DFT results

[r2SCAN+rVV10] Si4O5N2 (amorphous), one N2 molecule, most stable site in a single supercell, center 2.83 Å from the nearest unperturbed host atom, shortest guest–host distance d(N–O) = 2.75 Å, static (remark: a learned potential made the glass): harmonic wavenumber of the guest with the glass held still (highest mode) = 2490 cm-1, harmonic wavenumber of the guest with the glass held still (2nd highest mode) = 190 cm-1, harmonic wavenumber of the guest with the glass held still (3rd highest mode) = 180 cm-1, harmonic wavenumber of the guest with the glass held still (4th highest mode) = 120 cm-1, harmonic wavenumber of the guest with the glass held still (5th highest mode) = 110 cm-1, harmonic wavenumber of the guest with the glass held still (6th highest mode) = 80 cm-1
[r2SCAN+rVV10] Sc2O3 (amorphous), one H2O molecule, most stable site in a single supercell, center 1.58 Å from the nearest unperturbed host atom, shortest guest–host distance d(H–O) = 1.40 Å, static (remark: a learned potential made the glass; bonds of the glass change; for the intact gas, which may also react with the glass): harmonic wavenumber of the guest with the glass held still (7th highest mode) = 470 cm-1, harmonic wavenumber of the guest with the glass held still (8th highest mode) = 450 cm-1, harmonic wavenumber of the guest with the glass held still (9th highest mode) = 240 cm-1
[r2SCAN+rVV10] densified SiO2 glass, one NO molecule, most stable site in a single supercell, center 2.85 Å from the nearest unperturbed host atom, shortest guest–host distance d(N–O) = 2.70 Å, static (remark: the glass is a bond-switching model; the search can miss sites where the gas takes an electron or reacts): harmonic wavenumber of the guest with the glass held still (highest mode) = 1960 cm-1, harmonic wavenumber of the guest with the glass held still (2nd highest mode) = 190 cm-1, harmonic wavenumber of the guest with the glass held still (3rd highest mode) = 120 cm-1, harmonic wavenumber of the guest with the glass held still (4th highest mode) = 110 cm-1, harmonic wavenumber of the guest with the glass held still (5th highest mode) = 90 cm-1, harmonic wavenumber of the guest with the glass held still (6th highest mode) = 70 cm-1
[r2SCAN+rVV10] amorphous Si36O75H6 cell representing SiO2 with one OH per six silicon atoms, one CO2 molecule, transition state with closest guest–host pair O···H at 1.83 Å, in one cell's bottleneck centred 2.14 Å from the nearest atom of the glass without the guest (remark: the glass is a bond-switching model; a lower path may be missing): harmonic wavenumber of the guest with the glass held still (7th highest mode) = 140 cm-1, harmonic wavenumber of the guest with the glass held still (8th highest mode) = 90 cm-1
[r2SCAN+rVV10] BPSG (Si28B6P4O75 model, Si:B:P = 14:3:2), one Ar atom, at one cell's bottleneck, in a ring of 5 Si, 3 B, 2 P and 10 O atoms, centred 1.95 Å from the nearest atom of the undisturbed glass, closest contact Ar to B 2.56 Å, at the transition state (remark: the glass is a bond-switching model): harmonic wavenumber of the guest with the glass held still (highest mode) = 240 cm-1, harmonic wavenumber of the guest with the glass held still (2nd highest mode) = 140 cm-1
[r2SCAN+rVV10] carbon-doped oxide (SiCOH) with one CH3 per Si (amorphous Si22C22O33H66 model), one CH4 molecule, at the transition state in the bottleneck of one cell, centered 1.88 Å from the nearest atom of the unperturbed glass, shortest contact H···H 2.06 Å (remark: the glass is a bond-switching model; what the saddle joins is unconfirmed; the top is approximate, as no saddle converged): harmonic wavenumber of the guest with the glass held still (highest mode) = 3170 cm-1, harmonic wavenumber of the guest with the glass held still (2nd highest mode) = 3150 cm-1, harmonic wavenumber of the guest with the glass held still (3rd highest mode) = 3130 cm-1, harmonic wavenumber of the guest with the glass held still (4th highest mode) = 3020 cm-1, harmonic wavenumber of the guest with the glass held still (5th highest mode) = 1550 cm-1, harmonic wavenumber of the guest with the glass held still (6th highest mode) = 1540 cm-1
[r2SCAN+rVV10] a-SiCN:H (39 at.% H, Si36N22C28H54), one NH3 molecule, saddle-point configuration at the bottleneck of a single glass model, ring made of 12 Si, 5 C and 7 N, centered 1.38 Å from the nearest atom of the undeformed glass, closest gas–glass pair H–H at 1.83 Å (remark: the glass is a bond-switching model; a lower path may be missing): harmonic wavenumber of the guest with the glass held still (7th highest mode) = 640 cm-1, harmonic wavenumber of the guest with the glass held still (8th highest mode) = 420 cm-1, harmonic wavenumber of the guest with the glass held still (9th highest mode) = 350 cm-1, harmonic wavenumber of the guest with the glass held still (10th highest mode) = 340 cm-1, harmonic wavenumber of the guest with the glass held still (11th highest mode) = 280 cm-1
[r2SCAN+rVV10] amorphous Ga2O3, one H2O molecule, at one cell's lowest site, centred 2.24 Å from the nearest atom of the undisturbed glass, closest contact H to O 1.68 Å, at rest (remark: a learned potential made the glass; for the intact gas, which may also react with the glass): harmonic wavenumber of the guest with the glass held still (highest mode) = 3390 cm-1, harmonic wavenumber of the guest with the glass held still (2nd highest mode) = 3330 cm-1, harmonic wavenumber of the guest with the glass held still (3rd highest mode) = 1610 cm-1, harmonic wavenumber of the guest with the glass held still (4th highest mode) = 780 cm-1, harmonic wavenumber of the guest with the glass held still (5th highest mode) = 690 cm-1, harmonic wavenumber of the guest with the glass held still (6th highest mode) = 600 cm-1
[r2SCAN+rVV10] methylated silica glass (SiCOH) with three Si atoms for every two methyl groups (simulation cell Si27C18O45H54), one NH3 molecule, site of lowest insertion energy in one supercell, nearest atom of the unperturbed glass 1.19 Å from its center, tightest contact H–H 2.44 Å, thermal motion neglected (remark: the glass is a bond-switching model): harmonic wavenumber of the guest with the glass held still (highest mode) = 3550 cm-1, harmonic wavenumber of the guest with the glass held still (2nd highest mode) = 3550 cm-1, harmonic wavenumber of the guest with the glass held still (3rd highest mode) = 3430 cm-1, harmonic wavenumber of the guest with the glass held still (4th highest mode) = 1640 cm-1, harmonic wavenumber of the guest with the glass held still (5th highest mode) = 1640 cm-1, harmonic wavenumber of the guest with the glass held still (6th highest mode) = 1060 cm-1
[r2SCAN+rVV10] Si3N4 (amorphous), one H2 molecule, saddle-point configuration at one amorphous cell's Si5N5 ring bottleneck, nearest atom 1.87 Å from the center in the gas-free matrix, minimum penetrant–matrix distance H–N 1.94 Å (remark: a learned potential made the glass; for the intact gas, which may also react with the glass): harmonic wavenumber of the guest with the glass held still (highest mode) = 4330 cm-1, harmonic wavenumber of the guest with the glass held still (2nd highest mode) = 1210 cm-1, harmonic wavenumber of the guest with the glass held still (3rd highest mode) = 770 cm-1, harmonic wavenumber of the guest with the glass held still (4th highest mode) = 760 cm-1, harmonic wavenumber of the guest with the glass held still (5th highest mode) = 730 cm-1
[r2SCAN+rVV10] Si2N2O (amorphous), one H2O molecule, most stable site in a single supercell, center 2.35 Å from the nearest unperturbed host atom, shortest guest–host distance d(H–O) = 1.79 Å, static (remark: a learned potential made the glass; for the intact gas, which may also react with the glass): harmonic wavenumber of the guest with the glass held still (7th highest mode) = 310 cm-1, harmonic wavenumber of the guest with the glass held still (8th highest mode) = 260 cm-1, harmonic wavenumber of the guest with the glass held still (9th highest mode) = 220 cm-1
[r2SCAN+rVV10] organosilica glass (SiCOH) with Si:CH3 = 3:1 (model composition Si30C10O55H30), one NO molecule, transition state with closest guest–host pair O···H at 2.44 Å, in one cell's bottleneck centred 1.8 Å from the nearest atom of the glass without the guest (remark: the glass is a bond-switching model; the search can miss sites where the gas takes an electron or reacts; the top is approximate, as no saddle converged): harmonic wavenumber of the guest with the glass held still (highest mode) = 1990 cm-1, harmonic wavenumber of the guest with the glass held still (2nd highest mode) = 130 cm-1, harmonic wavenumber of the guest with the glass held still (3rd highest mode) = 120 cm-1, harmonic wavenumber of the guest with the glass held still (4th highest mode) = 70 cm-1, harmonic wavenumber of the guest with the glass held still (5th highest mode) = 60 cm-1
[r2SCAN+rVV10] amorphous silicon oxycarbide with 9% C and no H (modelled as Si42C10O64), one H2O molecule, at one cell's lowest site, centred 2.61 Å from the nearest atom of the undisturbed glass, closest contact H to O 2.09 Å, at rest (remark: the glass is a bond-switching model; for the intact gas, which may also react with the glass): harmonic wavenumber of the guest with the glass held still (7th highest mode) = 200 cm-1, harmonic wavenumber of the guest with the glass held still (8th highest mode) = 130 cm-1, harmonic wavenumber of the guest with the glass held still (9th highest mode) = 100 cm-1
[r2SCAN+rVV10] sp²-hybridized amorphous BN, one Ar atom, guest at the transition state, in the ring of 8 B and 8 N forming one cell's bottleneck, centered 2.03 Å from the nearest atom of the guest-free glass, with a closest Ar–B contact of 2.45 Å (remark: the glass is a bond-switching model): harmonic wavenumber of the guest with the glass held still (highest mode) = 330 cm-1, harmonic wavenumber of the guest with the glass held still (2nd highest mode) = 130 cm-1
[r2SCAN+rVV10] hydrogenated amorphous silicon, with 10% H (modelled as H12Si108), one H2O molecule, at one cell's lowest site, centred 2.69 Å from the nearest atom of the undisturbed glass, closest contact H to H 1.89 Å, at rest (remark: a learned potential made the glass; for the intact gas, which may also react with the glass): harmonic wavenumber of the guest with the glass held still (highest mode) = 3790 cm-1, harmonic wavenumber of the guest with the glass held still (2nd highest mode) = 3690 cm-1, harmonic wavenumber of the guest with the glass held still (3rd highest mode) = 1590 cm-1, harmonic wavenumber of the guest with the glass held still (4th highest mode) = 260 cm-1, harmonic wavenumber of the guest with the glass held still (5th highest mode) = 170 cm-1, harmonic wavenumber of the guest with the glass held still (6th highest mode) = 130 cm-1
[r2SCAN+rVV10] Nb2O5 (amorphous), one H2 molecule, saddle-point configuration at one amorphous cell's Nb6O6 ring bottleneck, nearest atom 2.01 Å from the center in the gas-free matrix, minimum penetrant–matrix distance H–O 2.27 Å (remark: a learned potential made the glass; bonds of the glass change): harmonic wavenumber of the guest with the glass held still (highest mode) = 4400 cm-1, harmonic wavenumber of the guest with the glass held still (2nd highest mode) = 580 cm-1, harmonic wavenumber of the guest with the glass held still (3rd highest mode) = 420 cm-1, harmonic wavenumber of the guest with the glass held still (4th highest mode) = 330 cm-1, harmonic wavenumber of the guest with the glass held still (5th highest mode) = 220 cm-1
[r2SCAN+rVV10] non-crystalline SiC hydrogenated to 42 at.% H (cell formula Si40C44H60), one Ne atom, most stable site in a single supercell, center 2.93 Å from the nearest unperturbed host atom, shortest guest–host distance d(Ne–H) = 2.93 Å, static (remark: the glass is a bond-switching model): harmonic wavenumber of the guest with the glass held still (highest mode) = 40 cm-1, harmonic wavenumber of the guest with the glass held still (2nd highest mode) = 30 cm-1
[r2SCAN+rVV10] Ta2O5 (amorphous), one H2 molecule, most stable site in a single supercell, center 2.4 Å from the nearest unperturbed host atom, shortest guest–host distance d(H–O) = 2.21 Å, static (remark: a learned potential made the glass): harmonic wavenumber of the guest with the glass held still (highest mode) = 4400 cm-1, harmonic wavenumber of the guest with the glass held still (2nd highest mode) = 550 cm-1, harmonic wavenumber of the guest with the glass held still (3rd highest mode) = 400 cm-1, harmonic wavenumber of the guest with the glass held still (4th highest mode) = 380 cm-1, harmonic wavenumber of the guest with the glass held still (5th highest mode) = 310 cm-1, harmonic wavenumber of the guest with the glass held still (6th highest mode) = 220 cm-1
[r2SCAN+rVV10] Ta3N5 (amorphous), one H2O molecule, most stable site in a single supercell, center 2.36 Å from the nearest unperturbed host atom, shortest guest–host distance d(H–N) = 1.85 Å, static (remark: a learned potential made the glass; bonds of the glass change; for the intact gas, which may also react with the glass): harmonic wavenumber of the guest with the glass held still (highest mode) = 3100 cm-1, harmonic wavenumber of the guest with the glass held still (2nd highest mode) = 3080 cm-1, harmonic wavenumber of the guest with the glass held still (3rd highest mode) = 1530 cm-1, harmonic wavenumber of the guest with the glass held still (4th highest mode) = 960 cm-1, harmonic wavenumber of the guest with the glass held still (5th highest mode) = 840 cm-1, harmonic wavenumber of the guest with the glass held still (6th highest mode) = 620 cm-1
[r2SCAN+rVV10] a-SiCN:H (21 at.% H, Si46N32C26H28), one CH4 molecule, saddle-point configuration at the bottleneck of a single glass model, ring made of 11 Si, 5 C and 6 N, centered 1.82 Å from the nearest atom of the undeformed glass, closest gas–glass pair H–H at 1.73 Å (remark: the glass is a bond-switching model; for the intact gas, which may also react with the glass): harmonic wavenumber of the guest with the glass held still (highest mode) = 3210 cm-1, harmonic wavenumber of the guest with the glass held still (2nd highest mode) = 3180 cm-1, harmonic wavenumber of the guest with the glass held still (3rd highest mode) = 3120 cm-1, harmonic wavenumber of the guest with the glass held still (4th highest mode) = 3010 cm-1, harmonic wavenumber of the guest with the glass held still (5th highest mode) = 1560 cm-1, harmonic wavenumber of the guest with the glass held still (6th highest mode) = 1540 cm-1
[r2SCAN+rVV10] hydrogenated silicon nitride glass (SiN:H, H atomic fraction 20%) represented by Si44N62H26, one CH4 molecule, site of lowest insertion energy in one supercell, nearest atom of the unperturbed glass 2.09 Å from its center, tightest contact H–H 1.94 Å, thermal motion neglected (remark: the glass is a bond-switching model): harmonic wavenumber of the guest with the glass held still (13th highest mode) = 250 cm-1, harmonic wavenumber of the guest with the glass held still (14th highest mode) = 230 cm-1, harmonic wavenumber of the guest with the glass held still (15th highest mode) = 210 cm-1
[r2SCAN+rVV10] Si28B24N54C8H10 model of amorphous SiBCN with 8 at.% hydrogen, one Kr atom, at one cell's bottleneck, in a ring of 5 Si, 4 B, 1 C and 8 N atoms, centred 1.68 Å from the nearest atom of the undisturbed glass, closest contact Kr to H 1.94 Å, at the transition state (remark: the glass is a bond-switching model): harmonic wavenumber of the guest with the glass held still (highest mode) = 190 cm-1, harmonic wavenumber of the guest with the glass held still (2nd highest mode) = 90 cm-1
[r2SCAN+rVV10] Al2O3 (amorphous), one He atom, most stable site in a single supercell, center 2.54 Å from the nearest unperturbed host atom, shortest guest–host distance d(He–O) = 2.58 Å, static (remark: a learned potential made the glass): harmonic wavenumber of the guest with the glass held still (highest mode) = 320 cm-1, harmonic wavenumber of the guest with the glass held still (2nd highest mode) = 250 cm-1, harmonic wavenumber of the guest with the glass held still (3rd highest mode) = 200 cm-1
[r2SCAN+rVV10] PSG with a cation fraction P/(P + Si) of 1/9 (model Si32P4O74), one H2 molecule, diffusion-path bottleneck for a single cell, surrounding ring of 9 Si, 1 P and 10 O, nearest atom of the undisturbed glass 2.29 Å from the centre, closest gas–glass pair H–O at 2.24 Å, evaluated at the transition state (remark: the glass is a bond-switching model): harmonic wavenumber of the guest with the glass held still (highest mode) = 4420 cm-1, harmonic wavenumber of the guest with the glass held still (2nd highest mode) = 680 cm-1, harmonic wavenumber of the guest with the glass held still (3rd highest mode) = 600 cm-1, harmonic wavenumber of the guest with the glass held still (4th highest mode) = 450 cm-1, harmonic wavenumber of the guest with the glass held still (5th highest mode) = 320 cm-1
[r2SCAN+rVV10] HfSiO4 (amorphous), one N2 molecule, most stable site in a single supercell, center 2.97 Å from the nearest unperturbed host atom, shortest guest–host distance d(N–O) = 2.84 Å, static (remark: a learned potential made the glass): harmonic wavenumber of the guest with the glass held still (highest mode) = 2490 cm-1, harmonic wavenumber of the guest with the glass held still (2nd highest mode) = 170 cm-1, harmonic wavenumber of the guest with the glass held still (3rd highest mode) = 160 cm-1, harmonic wavenumber of the guest with the glass held still (4th highest mode) = 110 cm-1, harmonic wavenumber of the guest with the glass held still (5th highest mode) = 90 cm-1, harmonic wavenumber of the guest with the glass held still (6th highest mode) = 50 cm-1
[r2SCAN+rVV10] Si40O40N18C10H14 model of amorphous SiOCN with 11 at.% hydrogen, one H2O molecule, most stable site in a single supercell, center 2.18 Å from the nearest unperturbed host atom, shortest guest–host distance d(O–H) = 2.04 Å, static (remark: the glass is a bond-switching model; for the intact gas, which may also react with the glass): harmonic wavenumber of the guest with the glass held still (7th highest mode) = 140 cm-1, harmonic wavenumber of the guest with the glass held still (8th highest mode) = 100 cm-1, harmonic wavenumber of the guest with the glass held still (9th highest mode) = 70 cm-1
[r2SCAN+rVV10] TiSi2O6 (amorphous), one H2 molecule, diffusion-path bottleneck for a single cell, surrounding ring of 3 Ti, 3 Si and 6 O, nearest atom of the undisturbed glass 2.16 Å from the centre, closest gas–glass pair H–O at 2.19 Å, evaluated at the transition state (remark: a learned potential made the glass): harmonic wavenumber of the guest with the glass held still (highest mode) = 4460 cm-1, harmonic wavenumber of the guest with the glass held still (2nd highest mode) = 690 cm-1, harmonic wavenumber of the guest with the glass held still (3rd highest mode) = 600 cm-1, harmonic wavenumber of the guest with the glass held still (4th highest mode) = 410 cm-1, harmonic wavenumber of the guest with the glass held still (5th highest mode) = 190 cm-1
[r2SCAN+rVV10] 7 at.% F-doped silica glass (SiOF) modeled as Si36F8O68, one NO molecule, saddle-point configuration at one amorphous cell's Si8O8 ring bottleneck, nearest atom 2.41 Å from the center in the gas-free matrix, minimum penetrant–matrix distance N–O 2.66 Å (remark: the glass is a bond-switching model; the search can miss sites where the gas takes an electron or reacts): harmonic wavenumber of the guest with the glass held still (highest mode) = 1950 cm-1, harmonic wavenumber of the guest with the glass held still (2nd highest mode) = 220 cm-1, harmonic wavenumber of the guest with the glass held still (3rd highest mode) = 210 cm-1, harmonic wavenumber of the guest with the glass held still (4th highest mode) = 130 cm-1, harmonic wavenumber of the guest with the glass held still (5th highest mode) = 100 cm-1